Task: estimate the DFT (r2SCAN) result for Ta2CN in P63/mmc.
Answer: computed VBM–CBM gap 0.00 eV

Q: What does DFT (r2SCAN) give for cubic MgZr6S8 in #225?
A: The net spin moment is 0.00 μB/atom.

Q: What does r2SCAN+U give for CuBe4AlO6 in R-3m?
A: The E_form is -2.82 eV per atom.

Q: What does DFT (PBEsol) give for tetragonal YSc4N4 in #87?
A: The net spin moment is 0.00 μB/atom.

Task: estimate the r2SCAN+rVV10 result for orthorhombic CsYFeS3 in #63.
Answer: theoretical density 3.88 g/cc, decomposition energy ΔEd (compound minus competing phases) 30 meV/atom and E_coh 4.84 eV per atom

Task: estimate the DFT (r2SCAN) result for HfTeSe in P2/m.
Answer: theoretical density 7.16 g/cc, decomposition energy ΔEd (compound minus competing phases) 11 meV/atom and electronic density of states at the Fermi level N(EF) 0.03 per eV per atom

Q: What does DFT (r2SCAN) give for the (10-17) surface of Ca3La4Si4S5 in R-3m?
A: The γ_surf is 0.89 J/m^2.

Task: estimate the DFT (r2SCAN) result for a monoclinic K6Ta3Nb3O12(BO3)4(011) slab in #6.
Answer: γ_surf 0.99 J/m^2